crystal; symmetry; system; theory; remark; result
4H-SiC; -; Sc-B pair (Sc_Si–B_C), 4H polytype, charge -1, spin 1/2, on the hexagonal site of C and the quasi-cubic site of Si, about Cs symmetry, nucleus: Si with 4 C at 1.86 to 1.89 Å, 4.52 Å from the atom with the most spin, mean of 2 alike; PBEsol on HSE06 geometries; -; net spin on the atom (in its Voronoi cell) 0.012 electrons
amorphous Al2O3 on the (-201) surface of β-Ga2O3; -; "O atom (bonded to 3 Al at 1.76 to 2.08 Å; 4.8 Å from the defect's centre; 3.5 Å into the amorphous Al2O3 from the other interface) at an O vacancy (charge 0; 5.4 Å into the amorphous Al2O3 from the interface) in a stack"; HSE; "one small model of the interface; the glass has partly ordered"; intrinsic-atomic-orbital (IAO) charge of O (ground state) -0.89 e
β-Ga2O3; C2/m; Mg on Ga's site next to N on O's site, charge 0, on the O site with 3 Ga at 1.84 to 1.94 Å and the Ga site with 6 O at 1.94 to 2.07 Å; r²SCAN; -; "Bader charge of O (mean over 2 atoms 2.2 Å from the defect's centre, the lower in value of 2 sorts there) -1.33 e; Bader charge of O (one atom 2.2 Å from the defect's centre, the higher in value of 2 sorts there) -0.94 e; Bader charge of O (mean over 2 atoms 2.4 Å from the defect's centre) -1.35 e; Bader charge of Ga (mean over 2 atoms 2.6 Å from the defect's centre) 1.83 e; Bader charge of Ga (mean over 2 atoms 3.0 Å from the defect's centre) 1.89 e; Bader charge of O (one atom 3.0 Å from the defect's centre) -1.35 e"
otherwise hydrogen-covered silicon (111) face; -; "band of the Si-Si stretch of SiH3 bonded to Si (mixed with the Si-Si stretch of SiH2 bonded to two Si; motion of the slab's own bonds; one mode per cell) at the reacting site after the step Si2H6(g) → Si2H5* + H* (at two neighbouring top atoms (bare Si and bare Si)), 1.2 nm² supercell"; r2SCAN+rVV10; the product may have lower forms; "mean length of the stretching bonds 2.341 Å; Cartesian force constant between the bond's two atoms (along the bond) 9.3 eV/Å²"
CH3CH2CH2C adsorbed on Co/Si-terminated CoSi2(110); -; -; optB88-vdW//rev-vdW-DF2; the same calculation in rev-vdW-DF2 missed its lab check; formation energy (against CH4(g) and H2(g)) 2.72 eV
anatase TiO2; I41/amd; vacancy of Ti, net spin 2 μB at charge 0 and 1 μB at charge -1, in a metastable form at charge -1; DD-r2SCAN; "one charge is never the lowest (negative U); such values missed their lab check"; vertical photoionization energy (electron release from charge -1) 3.27 eV
tetragonal TiBaO3; P4mm; Pd-on-Ba substitution (Pd_Ba); HSE; "the perfect host is probably unstable at 0 K; less sure for a partly filled d or f shell; a charge may not be stable; the host's gap is unsure"; "transition level above valence band (-1/-2) 3.19 eV; transition level below conduction band (-1/-2) 0.16 eV"
single Co adatom on Cu(100) with Ge in a quarter of its top layer; -; -; r2SCAN+rVV10; "the adatom is metastable, as it's lower once it enters or rearranges the surface; the added element's arrangement is assumed"; "distance to the nearest Ge atom (at its lowest site) 2.35 Å; height above the clean surface's outermost atom (at its lowest site) 1.43 Å; Bader charge (at its lowest site) 0.16 e; magnitude of its Hirshfeld spin moment (at its lowest site) 2.06 μB"
reaction Al(CH3CH(CH2)CH3)3(g) + Ru(tmm)(CO)3(g) → RuAl(s) + 3 CH3C(CH2)CH3(g) + 4/3 CH3CCH(g) + 3 CO(g) + 11/6 H2(g); -; tmm: trimethylenemethane; ωB97M-V with measured sublimation enthalpies and rev-vdW-DF2's formation energy of the solid; this method missed its lab check; reaction enthalpy at 298 K 3.54 eV
zincblende AlSb; -; Pt-on-Al substitution (Pt_Al); G0W0 from r2SCAN + r2SCAN+rVV10 relaxation energies; "spin-orbit coupling matters here, and is left out; less sure for a partly filled d or f shell; not converged with the cell's size; not checked against measurements"; "transition level above valence band (+1/0) 0.40 eV; transition level above valence band (-1/-2) 1.40 eV"
a shorted capacitor of polar (Pca21) Hf0.5Zr0.5O2 (001) between Ti-ended TiN(111) electrodes; -; 8 cation planes thick, ordered alloy, rock-salt TiN strained to fit the film, abrupt single-domain model, polarization counted from cubic fluorite, polarized from bottom to top, with one added O atom in the top electrode, one per 79 Å², neutral cell, planes counted from the interface that the polarization points away from; r2SCAN+rVV10; "not checked against measurements; an electrode reconstructed; the defect may be spread over several sites; the film became distorted at an interface"; "out-of-plane polar cation-anion offset in cation plane 2 0.25 Å; out-of-plane polar cation-anion offset in cation plane 3 0.26 Å; out-of-plane polar cation-anion offset in cation plane 4 0.26 Å; out-of-plane polar cation-anion offset in cation plane 5 0.26 Å; out-of-plane polar cation-anion offset in cation plane 6 0.26 Å; out-of-plane polar cation-anion offset in cation plane 7 0.18 Å"
Zn in place of one Si atom 2.8 Å below the Si/Ti-terminated C54-TiSi2(131) surface; -; axes a < b < c; rev-vdW-DF2; this method missed its lab check on pure metals; "substitution energy (Zn taken from solid Zn, Si returned to solid Si) 1.05 eV; segregation energy (from the like site 4.6 Å deep, negative if this site is favored) -0.02 eV"
monoclinic ZrO2; -; Cl-Ca pair (Cl_O–Ca_Zr), charge -2, spin 1/2, on the O site with 3 Zr at a mean 2.09 Å, about C1 symmetry, nucleus: O with 4 Zr at 2.13 to 2.23 Å, 2.16 Å from the atom with the most spin; r2SCAN on HSE06 geometries; -; "quadrupole coupling eQVzz/h of ¹⁷O -0.99 MHz; net spin on the atom (in its Voronoi cell) 0.036 electrons"
AlN(10-10) with 1 ML OH atop surface Al and 1 ML H atop surface N (one per site); -; "band of the rock of CH3 bonded to N (mixed with the antisymmetric N-C stretch of CH3 bonded to N; the 3rd highest in wavenumber of 3 such; 6 modes per cell) at the reacting site after the step O-H* + Hf(NMe2)4 → O-Hf(NMe2)3* + HNMe2, 0.9 nm² supercell"; r2SCAN+rVV10; "noisy force constants; the product may have lower forms"; "harmonic wavenumber of the band's lowest mode 1078 cm-1; harmonic wavenumber of the band's highest mode 1101 cm-1"
HfZrO4; Pc; Co on Hf's site, polar orthorhombic phase, Hf and Zr in alternate (001) planes, charge 0, spin 5/2, about C1 symmetry, nucleus: Hf with 7 O at 2.01 to 2.35 Å, 3.97 Å from the atom with the most spin; HSE; a lower, rearranged state exists; "net spin on the atom (in its Voronoi cell) -0.009 electrons; net d spin on the atom (in its PAW sphere) -0.008 electrons"
wurtzite GaN; -; P-Fe pair (P_N–Fe_Ga), charge +1, spin 2, about C3v symmetry, nucleus: Ga with 4 N at 1.92 to 1.98 Å, 2.91 Å from the atom with the most spin, mean of 3 alike; PBEsol on HSE06 geometries; "may be spin-contaminated; the isotropic part lacks core polarization"; "isotropic ⁶⁹Ga hyperfine coupling a 7.45 MHz; axial ⁶⁹Ga hyperfine coupling b (A∥ = a + 2b) 1.09 MHz"